Simulation summary

r²SCAN molecular dynamics predicts that one impact of a neutral 5 eV H atom on bare Mo(110) (incident along the normal, aimed at a point 0.1 Å from the highest Mo atom, on a line that passes 0.10 Å from Mo at the top and 1.47 Å from Mo 2.1 Å below the top, slab at 0 K) (remark: not checked against measurements; the error in the total energy is over a tenth of the energy lost; one trajectory, not a mean; leaves out the loss to the electrons, which may be larger) has a kinetic energy of the reflected hydrogen atom of 4.77 eV and a scattered H energy normalized to its incident energy of 95.5 %.